Simulation summary

[ωB97M-V//ωB97X-D3(BJ)] gas-phase reaction e + Ga(AsH3) → AsH3⁺ + Ga + 2e (remark: not checked against measurements): thermochemical threshold energy at 0 K = 9.80 eV
[B3LYP-D4/C-PCM with no outer waters] [MoO2Cl2(H2O)2] in water, distorted octahedral singlet complex: bond length from Mo to Cl = 2.365 Å, bond length from Mo to oxo = 1.688 Å, bond length from Mo to water = 2.357 Å